When HF2⁻-mediated Si–N bond breaking in the Si(NH2)2F-NHSiH3 cluster model of silicon nitride in water (second alternative to the lowest reaction path found, via an associative mechanism, 2 extra explicit waters, c(etchant) = 1 mol/L) is calculated with r2SCAN-D4/SMD//B3LYP-D4 (remark: this method missed its lab check; ωB97M-V's Si-N barriers are far below those from measured etch rates), the overall free-energy barrier ΔG‡ (25 °C, largest climb from the reactants or any earlier minimum) is 56.9 kJ mol⁻¹. When the aqueous cleavage of the Si-C bond of Si(NH2)3-CH2SiH3 (a cluster model of SiCN) by F⁻ (3 further explicit waters, etchant at 1 mol/L, associative path) is calculated with ωB97M-V/SMD//B3LYP-D4 (remark: this method missed its lab check), the overall free-energy barrier ΔG‡ (25 °C, largest climb from the reactants or any earlier minimum) is 144.9 kJ mol⁻¹, the log10(k_Eyring/s⁻¹) per bond at 25 °C with 1 mol/L etchant is -12.6 and the log k_2 (Eyring, per bond, k_2 in M⁻¹ s⁻¹, 25 °C, infinite dilution) is -12.6. When the aqueous cleavage of the Si-O bond of Si(OH)3-OGe(OH)3 (a cluster model of SiGe's oxide) by water (helped by H3PO4) (with 3 extra explicit water molecules and 1 M etchant, via an associative route other than the lowest route identified) is calculated with LC-ωPBE-D3(BJ)/SMD//B3LYP-D4 (remark: this method missed its lab check), the overall free-energy barrier ΔG‡ (25 °C, largest climb from the reactants or any earlier minimum) is 78.0 kJ mol⁻¹. We ran PBE0-D3(BJ)/SMD//B3LYP-D4 on the oxidative attack of H2O2 together with NH3 on the Si–Si bond of the silicon model cluster SiH2(SiH3)-SiH3 in water (+3 explicit H2O, [preassociated etchant] = 1 M, stepwise oxidation) (remark: this method missed its lab check) and found that its overall free-energy barrier ΔG‡ (25 °C, largest climb from the reactants or any earlier minimum) is 79.0 kJ mol⁻¹ and its log10(k_Eyring/s⁻¹) per bond at 25 °C with 1 mol/L pre-associated etchant is -1.0. We ran r2SCAN-D4/SMD//B3LYP-D4 on the aqueous cleavage of the Ge-Si bond of Ge(OSiH3)(SiH3)2-SiH3 (a cluster model of SiGe under its native oxide) by water (in neat water with 3 additional explicit waters, direct route without adduct formation) (remark: this method missed its lab check; ωB97M-V's barriers for Ge and SiGe are far above those from measured etch rates) and found that its overall free-energy barrier ΔG‡ (25 °C, largest climb from the reactants or any earlier minimum) is 157.6 kJ mol⁻¹ and its log₁₀(k_TST/s⁻¹) per bond (pure H₂O, 25 °C) is -14.8. We ran ωB97M-V/SMD//B3LYP-D4 on Cl⁻-mediated splitting of WO2(OH)-OWO2OH (WO3 model cluster) at its W–O bond under aqueous conditions (+3 explicit H₂O, c(etchant) = 1 mol/L, metal first coordinates the entering group, alternative to the most favorable path found) (remark: this method missed its lab check; the metal has fewer neighbors than in many solids, so may react far more easily than its film; the metal may hold too few waters; ωB97M-V's barriers on metals are below measured ones; forms with a further bridge, which can be much lower, were left out) and found that its overall free-energy barrier ΔG‡ (25 °C, largest climb from the reactants or any earlier minimum) is 65.2 kJ mol⁻¹. When the reaction of HF(aq) with the low-k SiOCH model cluster SiF3-CH3 that cleaves the Si–C bond (no further explicit waters, etchant at 1 mol/L, direct path with no adduct) is calculated with PBE0-D3(BJ)/SMD//B3LYP-D4 (remark: this method missed its lab check), the overall free-energy barrier ΔG‡ (25 °C, largest climb from the reactants or any earlier minimum) is 163.3 kJ mol⁻¹ and the log10(k_Eyring/s⁻¹) per bond at 25 °C with 1 mol/L etchant is -15.8. When the oxidation of the Si–Ge bond in SiH2(GeH3)-GeH3 (a cluster model of SiGe) by aqueous H2O2 in the presence of HF (+3 explicit H2O, [preassociated etchant] = 1 M, one-step oxidation) is calculated with LC-ωPBE-D3(BJ)/SMD//B3LYP-D4 (remark: this method missed its lab check; ωB97M-V's barriers for Ge and SiGe are far above those from measured etch rates), the overall free-energy barrier ΔG‡ (25 °C, largest climb from the reactants or any earlier minimum) is 153.3 kJ mol⁻¹ and the log10(k_Eyring/s⁻¹) per bond at 25 °C with 1 mol/L pre-associated etchant is -14.1. We ran ωB97M-V/C-PCM//B3LYP-D4 on the Si–H bond-breaking reaction of SiH(SiH3)2–H, a cluster model for Si, with F⁻(aq) (1 M etchant, 4 more waters treated explicitly, associative channel) (remark: this method missed its lab check) and found that its overall free-energy barrier ΔG‡ (25 °C, largest climb from the reactants or any earlier minimum) is 110.2 kJ mol⁻¹ and its log10(k_Eyring/s⁻¹) per bond at 25 °C with 1 mol/L etchant is -6.5. When the aqueous Si(OH)F2-OSiH3 + H2O2 reaction (Si–O cleaved, etchant O–O bond preserved, SiO2 cluster model) (1 M etchant, 3 more waters treated explicitly, associative channel) is calculated with LC-ωPBE-D3(BJ)/SMD//B3LYP-D4 (remark: this method missed its lab check), the overall free-energy barrier ΔG‡ (25 °C, largest climb from the reactants or any earlier minimum) is 75.1 kJ mol⁻¹ and the log10(k_Eyring/s⁻¹) per bond at 25 °C with 1 mol/L etchant is -0.4. We ran ωB97M-V/C-PCM//B3LYP-D4 on cleavage of the Si–O bond in Si(CH3)(OH)2-OSiH3, a molecular model of low-k organosilicate glass, by the HF2⁻ ion in water (1 M etchant, 3 more waters treated explicitly, associative channel) (remark: this method missed its lab check) and found that its overall free-energy barrier ΔG‡ (25 °C, largest climb from the reactants or any earlier minimum) is 59.8 kJ mol⁻¹ and its log10(k_Eyring/s⁻¹) per bond at 25 °C with 1 mol/L etchant is 2.3. We ran ωB97M-V/C-PCM//B3LYP-D4 on H3O⁺-assisted cleavage of the Si–N bond by HF in water for the Si(CH3)(NH2)2-NHSiH3 cluster model of SiCN (3 extra explicit H2O, [preassociated etchant] = 1 M, associative mechanism) (remark: this method missed its lab check; probably overstates the barrier, as another protonated group would leave first; another path, with a much lower barrier, may be taken instead; ωB97M-V's Si-N barriers are far below those from measured etch rates) and found that its overall free-energy barrier ΔG‡ (25 °C, largest climb from the reactants or any earlier minimum) is 55.5 kJ mol⁻¹ and its log10(k_Eyring/s⁻¹) per bond at 25 °C with 1 mol/L pre-associated etchant is 3.1.